double perovskite strontium nickel tungstate (No. 87), uniaxially strained by -1% along [001] by r²SCAN (remark: doubtful) -> m$_{h}$* (harmonic average over directions) 0.710 mₑ
Li$_{4}$RhAg$_{3}$ (No. 166) by LDA -> theoretical energy band gap 0.00 eV
AgAlGeO$_{4}$ (No. 82), under biaxial strain of -1.2% in the (001) plane by GGA-PBEsol -> average volume per atom 14.1 Å3/atom
PdS$_{6}$Br$_{2}$ (No. 2), +1% axial strain along [001] at fixed cross-section by r2SCAN+rVV10 -> m$_{h}$* (harmonic average over directions) 1.299 mₑ, strain energy 0.213 meV atom⁻¹, axial stress under uniaxial loading (tensile positive) 0.407 GPa
niobium(IV) oxide (No. 141) by HSE -> density of states N(E) averaged over approximately E$_{F}$ ± 0.2 eV 0.182 states/eV per atom, G$_{Hill}$ 109.3 GPa, E$_{Hill}$ 280.1 GPa, ΔE relative to I41/a 99.92 meV atom⁻¹, ν (Hill average) 0.281, polycrystalline longitudinal elastic wave velocity v$_{l}$ 7.780 km s⁻¹ [measured: NbO2 (tetragonal, I41/a): shear modulus = 97.19 GPa (296 K, Hill average from single-crystal constants, ultrasonic pulse), Poisson's ratio = 0.319 (296 K, Hill average from single-crystal constants, ultrasonic pulse), longitudinal speed of sound = 7.832 km/s (296 K, Hill average from single-crystal constants, ultrasonic pulse)]
Ti$_{3}$NbRu$_{3}$Co (No. 99) by BLYP (remark: doubtful: the run may have ended in a false, metastable or unconverged electronic or spin state) -> largest on-site spin moment 0.000 Bohr magnetons
NiInSn (No. 99), 4 GPa by r²SCAN -> cell parameter a 3.101 Å, c 11.49 Å, density 8.780 g/cc, mean distance to the closest neighbouring atom 2.760 Å, ⟨d$_{NN}$⟩ (Ni site, 12-fold coordination) 2.827 Å
CsHgN3O6 (R3), -3% biaxial strain in the (0001) plane by WC -> m$_{e}$* 0.45 mₑ
Ga$_{4}$AsBi$_{3}$ (No. 215) by r²SCAN -> density of states N(E) averaged over approximately E$_{F}$ ± 0.2 eV 0.049 states/eV per atom
Cd$_{4}$SSe$_{2}$Te (No. 123) by GGA-PBEsol -> density of states N(E) averaged over approximately E$_{F}$ ± 0.2 eV 0.201 states/eV per atom, G$_{Hill}$ 30.86 GPa, E$_{Hill}$ 80.27 GPa, elastic tensor component C$_{11}$ 107.8 GPa, elastic tensor component C$_{12}$ 54.98 GPa, elastic tensor component C$_{13}$ 41.00 GPa
Hf$_{3}$VCo$_{4}$ (No. 123), under biaxial strain of -1% in the (001) plane by HSE -> magnetic moment 0.65 μ_B/atom
GaSbSe (No. 8), 4 GPa by mTASK -> m$_{e}$* 0.56 mₑ